First-principles data

DFT (r2SCAN) predicts that the (110) surface plane of TaGaPtO$_{6}$ [P4$_{2}$nm] (terminated by 3 O over Pt$_{2}$Ga$_{2}$Ta$_{2}$O$_{6}$, from the bulk band edges) has an electron affinity (EA) of 5.84 eV.
r2SCAN+rVV10 gives Rh2TiTe3 [P21/m] a volume per atom of 23.9 Å³/atom.
r2SCAN+rVV10 predicts that the neutral hydrogen vacancy in C$_{14}$H$_{12}$InN$_{5}$O$_{8}$ [Aea2] (Wyckoff position 8b (0.04, 0.06, 0.65), in the H-rich limit) has an energy of formation of 2.18 eV.
r2SCAN+rVV10 gives Pt$_{3}$Ba$_{8}$S [R-3m] an energy cost of exfoliation per unit area (ΔE$_{exf}$) of 35.1 meV/Å², an exfoliation energy of 211 meV/atom, an E$_{exf}$ (lower-energy stacking) of 35.6 meV/Å², a density of states D(E$_{F}$) of the free-standing layer of 0.62 per eV per atom and a Φ$_{monolayer}$ of 2.79 eV.
r2SCAN with HSE06 band edges predicts that the oxygen vacancy in MoAgSbO$_{6}$ [P-31c] (in the growth regime where the defect forms most readily) (remark: further charges may be stable; The perfect crystal gains by a distortion that a defect or a carrier set off in another calculation, so it is probably unstable at 0 K, and these numbers are for the undistorted form) has an E$_{f}$(q = +2, E$_{F}$ = E$_{VBM}$) of -0.43 eV and an E$_{f}$(q = 0, E$_{F}$ = E$_{VBM}$) of 0.98 eV.
r2SCAN+rVV10 predicts that the (001) surface plane of Sn$_{3}$Se$_{4}$ [C2/m] (terminated by half a layer of Sn over Se) has an electron work function of 4.96 eV.
r2SCAN with HSE06 band edges predicts that an interstitial hydrogen atom in wurtzite-derived CdGeN$_{2}$ (in the growth regime where the defect forms most readily) has a midgap formation energy of 0.33 eV.
DFT (r2SCAN) gives double perovskite NbInBa$_{2}$O$_{6}$ an E$_{hull}$ of 0.0 meV/atom, a cohesive energy of 5.90 eV per atom and a ρ$_{calc}$ of 6.70 g/cc.
r2SCAN with HSE06 band edges gives Si on N's site in Mg4P6N12S [I-43m] a (3+/2+) CTL above the VBM of 0.57 eV, a (3+/2+) CTL below the CBM of 5.78 eV, a (2+/+) CTL above the VBM of 1.25 eV, a (2+/+) CTL below the CBM of 5.10 eV, a (+/0) CTL above the VBM of 3.26 eV and a (+/0) CTL below the CBM of 3.09 eV.
r2SCAN+rVV10 gives a chemically disordered alloy of Pb$_{0.756}$Sn$_{0.244}$Se [Fm-3m] a ΔE$_{mix}$ of 3.2 meV/atom, an interaction parameter Ω of 0.035 eV per shared site, a ρ$_{calc}$ of 7.72 g/cc and an excess volume relative to Vegard's law of 0.3 %.
r2SCAN+rVV10 with HSE06 band edges predicts that an interstitial hydrogen atom in ordered W$_{0.5}$Mo$_{0.5}$S$_{2}$ [Amm2] has a (+/0) CTL above the VBM of 0.96 eV, a (+/0) CTL below the CBM of 0.57 eV, a (0/−) CTL above the VBM of 1.22 eV and a (0/−) CTL below the CBM of 0.31 eV.
r2SCAN+rVV10 with HSE06 band edges gives a tantalum-on-palladium antisite defect in PdTa$_{2}$S$_{6}$ [C2/m] (in the growth regime where the defect forms most readily) a midgap formation energy of 2.15 eV.
hybrid DFT (HSE06) predicts that the mercury vacancy in Hg$_{3}$Rb$_{2}$S$_{4}$ [Ibam] (Wyckoff site 8g, x = 0, y = 0.34, z = 0.25) (remark: further charges may be stable) has a (3+/2+) CTL above the VBM of 0.10 eV, a (3+/2+) CTL below the CBM of 2.62 eV, a (2+/0) CTL above the VBM of 1.06 eV, a (2+/0) CTL below the CBM of 1.66 eV, a (0/2−) CTL above the VBM of 1.51 eV and a (0/2−) CTL below the CBM of 1.22 eV.
DFT (r2SCAN) predicts that a chemically disordered alloy of Sr$_{0.5}$Ba$_{0.5}$Cu$_{2}$Ga [R-3m] has a ΔE$_{mix}$ of 3.3 meV/atom, an interaction parameter Ω of 0.052 eV per shared site, a ρ$_{calc}$ of 5.93 g/cc and an excess volume relative to Vegard's law of 0.2 %.
DFT (r2SCAN) predicts that the (110) surface plane of mitscherlichite (K$_{2}$CuCl$_{4}$·2H$_{2}$O) (terminated by half a layer of K over Cl) has an outward relaxation of surface K atoms relative to the slab center of -0.53 Å.
hybrid DFT (HSE06) gives a chemically disordered alloy of C$_{0.967}$Sn$_{0.033}$ [Fd-3m] a calculated fundamental gap including spin–orbit effects of 3.58 eV.
DFT (r2SCAN) gives a defect pair of an interstitial fluorine atom and an interstitial fluorine atom in baddeleyite (ZrO$_{2}$) (remark: the host may rearrange around F_i–F_i(0); the host may rearrange around F_i(0); F_i can rearrange into a lower defect) a complex binding energy (positive if bound) for F$_{i}^{×}$ + F$_{i}^{×}$ → (F$_{i}$-F$_{i}$)$^{×}$ of 1.47 eV.
r2SCAN+rVV10 gives MnPt3O8 [R-3m] a monolayer ionization energy of 7.49 eV, a monolayer electron affinity of 5.75 eV, a layer thickness between outermost atomic planes of 1.95 Å, a relaxation strain of the exfoliated layer of -0.3 %, an interlayer d-spacing of the bulk of 4.26 Å and a d$_{min}$ (interlayer, atom to atom) of 2.91 Å.
r2SCAN+rVV10 with HSE06 band edges gives N on Te's site in SrCaTeSe [R3m] (in the growth that favours it most) (remark: further charges may be stable) a midgap formation energy of 1.82 eV.
DD-RSH-CAM gives the oxygen vacancy in ScYO$_{3}$ [Ibca] (Wyckoff position 16f (0.12, 0.11, 0.16)) (remark: further charges may be stable) a (2+/+) CTL above the VBM of 4.26 eV, a (2+/+) CTL below the CBM of 2.68 eV, a (+/0) CTL above the VBM of 5.20 eV, a (+/0) CTL below the CBM of 1.74 eV, a (0/−) CTL above the VBM of 6.29 eV and a (0/−) CTL below the CBM of 0.65 eV.
hybrid DFT (HSE06) gives an aluminum dopant on a silicon site in wurtzite SiC a (0/−) CTL above the VBM of 0.16 eV and a (0/−) CTL below the CBM of 3.00 eV. As measured, SiC (6H, P63mc) has a defect level above the valence band of 0.27 eV (for Al, acceptor, Al concentration 1e18 cm-3). As measured, SiC (phase not stated) has a defect level above the valence band of 0.27 eV (for Al, acceptor, thermal activation energy at low concentration).
r2SCAN with HSE06 band edges predicts that the oxygen self-interstitial in cubic spinel Ga$_{2}$ZnO$_{4}$ has a number of unpaired spins in charge state +3 of 1, a number of unpaired spins in charge state +2 of 0.00, a number of unpaired spins in charge state +1 of 1, a number of unpaired spins in charge state 0 of 0.00, a number of unpaired spins in charge state -1 of 1 and a number of unpaired spins in charge state -2 of 0.00.
DFT (r2SCAN) predicts that the (103) surface plane of MoSi2-type PdTi$_{2}$ [I4/mmm] (terminated by PdTi2 over PdTi2) has a specific surface energy of 1.92 J/m2.
r2SCAN with HSE06 band edges gives an interstitial hydrogen atom in SnTiBa$_{2}$O$_{6}$ [Fm-3m] (in the growth regime where the defect forms most readily) (remark: further charges may be stable) an E$_{f}$(q = +1, E$_{F}$ = E$_{VBM}$) of -1.34 eV, an E$_{f}$(q = 0, E$_{F}$ = E$_{VBM}$) of 2.28 eV and an E$_{f}$(q = -1, E$_{F}$ = E$_{VBM}$) of 6.98 eV.